First-principles data

Compound; System; Method; Remark; Result
the Σ41 (540)[001] symmetric tilt grain boundary in fcc Au; -; PBEsol + Landauer transport; "the same calculation in r2SCAN missed its lab check; may depend on the cell's size"; "specific resistance 0.104 fΩ m²; mean electron reflection probability 8.52 %; Landauer conductance per area 0.8214 ×10¹⁵ S/m²"
hcp-Ru/rock-salt-TaN/hcp-Ru stack with (0001) electrodes and an 7-atomic-layer, N-terminated TaN(111) barrier; listed from the bottom up, matched at 4:3:4 surface cells, strained by up to 0.3%, each crystal's close-packed rows turned from the last one's by 30° then 30°; PBEsol + Landauer transport; "the same calculation in r2SCAN missed its lab check on sharp joins of pure metals; an idealized interface; a form of nearly equal energy has another resistance; a layer is distorted or partly rebuilt; this functional has a lower form"; "specific resistance 36.7 fΩ m²; mean electron reflection probability 98.4 %; Landauer conductance per area 0.02684 ×10¹⁵ S/m²"
bcc Mo(110) / ThSi2-type LaSi2(100) junction; listed from the bottom up, matched at 26:3 surface cells, strained by up to 1.4%, each crystal's close-packed rows turned from the last one's by 7°; r2SCAN + Landauer transport; "this method missed its lab check on sharp joins of pure metals; an idealized interface; a layer is distorted or partly rebuilt; a lower structure may exist"; "specific resistance 2.66 fΩ m²; mean electron reflection probability (incident from the lower Mo) 78.7 %; mean electron reflection probability (incident from the upper LaSi2) 54.9 %; Landauer conductance per area 0.2507 ×10¹⁵ S/m²"
(32-54) twin boundary of MoP with the WC structure; -; PBEsol + Landauer transport; the same calculation in r2SCAN missed its lab check on pure metals' clean boundaries; "specific resistance 2.05 fΩ m²; mean electron reflection probability 58.8 %; Landauer conductance per area 0.2869 ×10¹⁵ S/m²"
[1-10]-tilt symmetric (1 1 12) grain boundary in WSi2 (C11b structure); -; PBEsol + SOC + Landauer transport; "the same calculation in r2SCAN missed its lab check on pure metals' clean boundaries; sensitive to the cell, as the crystal has few channels"; "specific resistance 11.5 fΩ m²; mean electron reflection probability 64.4 %; Landauer conductance per area 0.05613 ×10¹⁵ S/m²"
Σ5 (001) twist grain boundary in fcc Ag; -; LAK + Landauer transport; the same calculation in r2SCAN missed its lab check; "specific resistance 0.184 fΩ m²; mean electron reflection probability 13.6 %; Landauer conductance per area 0.7385 ×10¹⁵ S/m²"